DFT results

crystal & symmetry & theory & calculated E$_{g}$ (G0W0) [eV] & G₀W₀ quasiparticle bandwidth of the highest group of valence bands [eV] & calculated E$_{g}$ − W(upper VB) in G0W0 [eV] \\
\hline
SrAg2S2 & I41/amd & G0W0 for the filled bands (from r2SCAN, with r2SCAN's spin-orbit coupling) & 3.18 & 5.10 & -1.93 \\